Q: What does HSE06-D3//r²SCAN+rVV10 give for NH on the bare (101) surface of anatase TiO$_{2}$ (undissociated, 0.86 molecules/nm²) (remark: not checked against measurements; a bond of the surface opens)?
A: The adsorption energy (negative if bound) is -1.92 eV.

Q: What does rev-vdW-DF2 give for O$_{2}$ on O-precovered Rh(211) (16.9 O/nm²) (1.07 nm² of surface per periodic cell) (remark: this method missed its lab check on clean surfaces; the surface itself rearranges; the layer rearranges into a higher form than its reference, and a lower one may exist; the layer has a lower arrangement that the search missed; may include a further rebuilding of the surface; the layer is metastable)?
A: The adsorption energy (negative if bound) is -1.65 eV.

Task: estimate the r²SCAN+rVV10//rev-vdW-DF2 result for AlH$_{2}$(acac) adsorbed on Al/Co-terminated CoAl(110) (acac: acetylacetonate) (remark: the same calculation in rev-vdW-DF2 missed its lab check; some starts fell apart, so it may be short-lived; the slab's lower magnetic state isn't used).
Answer: adsorption energy (negative if bound) -4.02 eV and formation energy (against Al(s), CH4(g), H2O(g) and H2(g)) 0.90 eV

Q: What does rev-vdW-DF2//r²SCAN+rVV10 give for SiCl4 adsorbed on GaAs(100)-(2×2), ending in As dimers with one H each (coverage 0.78 per nm², intact) (remark: not checked against measurements)?
A: The adsorption energy (negative if bound) is -0.35 eV.

Task: estimate the HSE06-D3//r²SCAN+rVV10 result for SiH3(NMe2) adsorbed on Ge(100)-(2×1), with one Cl on each dimer atom (undissociated, 0.78 molecules/nm²) (remark: not checked against measurements; at best metastable, as a reacted form is lower in r2SCAN+rVV10).
Answer: adsorption energy (negative if bound) -0.35 eV

Q: What does rev-vdW-DF2 give for Si(CH$_{3}$)$_{3}$(OC(CH$_{3}$)(CHC(CH$_{3}$)(O))) on a (111)-oriented copper surface (remark: this method missed its lab check)?
A: The adsorption energy (negative if bound) is -1.04 eV and the formation energy (against CH4(g), H2O(g), SiH4(g) and H2(g)) is 4.66 eV.

Task: estimate the RPBE//rev-vdW-DF2 result for AlHF2 adsorbed on Al/Ir-terminated IrAl(110) (remark: the same calculation in rev-vdW-DF2 missed its lab check; a bond is so stretched that an adsorbate may be little more than its pieces).
Answer: adsorption energy (negative if bound) -2.48 eV and formation energy (against Al(s), HF(g) and H2(g)) -4.56 eV

Q: What does RPBE-D3//r²SCAN+rVV10 give for SiH2(NMe2)2 adsorbed on α-quartz SiO2(0001) with 9.7 geminal silanols per nm² (undissociated, 0.70 molecules/nm²) (remark: the same calculation in r2SCAN+rVV10 missed its lab check)?
A: The adsorption energy (negative if bound) is -0.59 eV.

Task: estimate the rev-vdW-DF2//r²SCAN+rVV10 result for atomic Cl on the bare surface of amorphous Al$_{2}$O$_{3}$ (coverage of 0.90 × 10¹⁴ cm⁻²) (remark: not checked against measurements; one small patch, and a learned potential made the glass).
Answer: adsorption energy (negative if bound) -1.73 eV and adsorption energy (against half a free Cl2 molecule) -0.32 eV

Task: estimate the ωB97M-V//r²SCAN+rVV10 result for MeCHO adsorbed on β-Si3N4(0001) with 6.0 F and 6.0 NH per nm² (undissociated, 0.67 molecules/nm²) (remark: not checked against measurements).
Answer: adsorption energy (negative if bound) -0.52 eV

Q: What does r²SCAN+rVV10//rev-vdW-DF2 give for SiCl$_{3}$I/C54-TiSi$_{2}$(111) (Si-terminated) (remark: the same calculation in rev-vdW-DF2 missed its lab check)?
A: The adsorption energy (negative if bound) is -0.47 eV and the formation energy (against HCl(g), SiH4(g), HI(g) and H2(g)) is -3.61 eV.

Task: estimate the r²SCAN+rVV10//rev-vdW-DF2 result for HF on O-precovered Ru(0001) (9.8 O/nm²) (1.02 nm² of surface per periodic cell) (remark: the same calculation in rev-vdW-DF2 missed its lab check on clean surfaces).
Answer: adsorption energy (negative if bound) -0.69 eV

Q: What does RPA+rSE@PBEsol//r²SCAN+rVV10 give for HF adsorbed on bare diamond(100), with symmetric dimers (2×1) (coverage 0.99 per nm², intact) (remark: not checked against measurements; probably bound too strongly, as single excitations are large)?
A: The adsorption energy (negative if bound) is -0.16 eV.

Q: What does RPBE//rev-vdW-DF2 give for adsorbed SiH$_{4}$ on Ni(111) (remark: the same calculation in rev-vdW-DF2 missed its lab check; some starts fell apart, so it may be short-lived)?
A: The adsorption energy (negative if bound) is -1.00 eV.

Q: What does RPBE-D3//r²SCAN+rVV10 give for MoF$_{6}$ on hydroxylated bixbyite Y$_{2}$O$_{3}$(111) with 3.1 bridging OH per nm² (undissociated, 0.52 molecules/nm²) (remark: not checked against measurements; a bond of the surface opens)?
A: The adsorption energy (negative if bound) is -3.16 eV.

Q: What does rev-vdW-DF2 give for surface-bound CH$_{3}$NCH$_{2}$ on silicon-terminated tetragonal MoSi$_{2}$(112) (remark: this method missed its lab check)?
A: The adsorption energy (negative if bound) is -1.63 eV and the formation energy (against CH4(g), NH3(g) and H2(g)) is 1.47 eV.

Task: estimate the r²SCAN+rVV10//rev-vdW-DF2 result for MoOBr$_{3}$ on O-precovered Mo(110) (8.0 O/nm²) (1.12 nm² of surface per periodic cell) (remark: the same calculation in rev-vdW-DF2 missed its lab check on clean surfaces; the layer rearranges into a higher form than its reference, and a lower one may exist).
Answer: adsorption energy (negative if bound) -4.53 eV and change in adsorption energy from the clean surface (positive if weaker) 1.89 eV

Q: What does RPBE-D3//r²SCAN+rVV10 give for ZnMe2 adsorbed on Si(100)-(2×1), with one Cl on each dimer atom (undissociated, 0.85 molecules/nm²) (remark: not checked against measurements; at best metastable, as a reacted form is lower in r2SCAN+rVV10)?
A: The adsorption energy (negative if bound) is -0.24 eV.

Task: estimate the RPA@PBEsol//r²SCAN+rVV10 result for AlMe3 adsorbed on fluorinated β-Ga2O3(010), with 2.9 terminal F and 8.7 bridging F per nm² (coverage 0.73 per nm², intact) (remark: not checked against measurements; partly dissociated, with a bond stretched by over 18%; counts from the monomer, though the vapour can be largely dimers; the surface is metastable, as it has a lower form; at best metastable, as a reacted form is lower in r2SCAN+rVV10).
Answer: adsorption energy (negative if bound) -1.78 eV

Q: What does optB88-vdW//rev-vdW-DF2 give for HI adsorbed on Al/Ni-terminated NiAl(110) (remark: the same calculation in rev-vdW-DF2 missed its lab check; some starts fell apart, so it may be short-lived)?
A: The adsorption energy (negative if bound) is -0.40 eV.

Task: estimate the optB88-vdW//rev-vdW-DF2 result for adsorbed SiH$_{4}$ on W(110) (remark: the same calculation in rev-vdW-DF2 missed its lab check).
Answer: adsorption energy (negative if bound) -2.46 eV

Q: What does optB88-vdW//rev-vdW-DF2 give for SiH2I2 adsorbed on Si-terminated NbSi2(10-12) (remark: the same calculation in rev-vdW-DF2 missed its lab check; an adsorbate has partly split; some starts fell apart, so it may be short-lived)?
A: The adsorption energy (negative if bound) is -1.50 eV and the formation energy (against HI(g), SiH4(g) and H2(g)) is -2.87 eV.

Q: What does HSE06-D3//r²SCAN+rVV10 give for WF6 adsorbed on hydroxylated monoclinic HfO2(001), with 7.6 bridging OH per nm² (coverage 0.95 per nm², intact) (remark: not checked against measurements)?
A: The adsorption energy (negative if bound) is -1.57 eV.

Task: estimate the rev-vdW-DF2 result for NO adsorbed on the Si-precovered (15.4 nm⁻²), Co/Si-terminated (100) surface of CoSi (1.17 nm² of surface per periodic cell) (remark: this method missed its lab check on clean surfaces; the surface itself rearranges).
Answer: adsorption energy (negative if bound) -2.78 eV and change in adsorption energy from the clean surface (positive if weaker) -0.24 eV

Task: estimate the RPBE//rev-vdW-DF2 result for adsorbed CH$_{3}$CH$_{2}$OH on Co(0001) (remark: the same calculation in rev-vdW-DF2 missed its lab check).
Answer: adsorption energy (negative if bound) 0.07 eV and formation energy (against CH4(g), H2O(g) and H2(g)) 2.00 eV

Task: estimate the vdW-DF2 result for CoCp2 adsorbed on Ir(111), with a quarter layer of O in fcc hollows (2×2) (undissociated, 0.98 molecules/nm²) (remark: not checked against measurements).
Answer: adsorption energy (negative if bound) -1.39 eV

Task: estimate the r²SCAN+rVV10 result for aniline adsorbed on bare In0.5Ga0.5As(110) (undissociated, 0.69 molecules/nm²) (remark: this method missed its lab check; the alloy is an ordered stand-in).
Answer: adsorption energy (negative if bound) -1.37 eV

Q: What does HSE06-D3//r²SCAN+rVV10 give for the GeH$_{4}$ adsorption complex on OH-covered amorphous InGaZnO$_{4}$, with 6.9 OH groups/nm² (undissociated, 0.86 molecules/nm²) (remark: not checked against measurements; one small patch, and a learned potential made the glass; the surface is metastable, as it has a lower form)?
A: The adsorption energy (negative if bound) is -0.43 eV.

Q: What does r²SCAN+rVV10 give for H$_{2}$O on a free-standing WSe$_{2}$ monolayer (undissociated, 0.66 molecules/nm²) (remark: not checked against measurements)?
A: The adsorption energy (negative if bound) is -0.14 eV.

Q: What does optB88-vdW//rev-vdW-DF2 give for CO on the Al-terminated (001) surface of θ-phase CuAl$_{2}$ (remark: the same calculation in rev-vdW-DF2 missed its lab check)?
A: The adsorption energy (negative if bound) is -0.87 eV and the formation energy (against CH4(g), H2O(g) and H2(g)) is 1.76 eV.

Task: estimate the r²SCAN+rVV10//rev-vdW-DF2 result for cyclo-CH$_{2}$CH$_{2}$CH$_{2}$CHCH/RhAl(110) (Al/Rh termination) (remark: the same calculation in rev-vdW-DF2 missed its lab check).
Answer: adsorption energy (negative if bound) -1.39 eV and formation energy (against CH4(g) and H2(g)) 4.04 eV

Q: What does rev-vdW-DF2//r²SCAN+rVV10 give for Zr(NEtMe)4 adsorbed on fluorinated wurtzite ZnO(10-10), with 11.9 F per nm² (undissociated, 0.50 molecules/nm²) (remark: not checked against measurements; the surface is metastable, as it has a lower form; a bond of the surface opens)?
A: The adsorption energy (negative if bound) is -2.56 eV.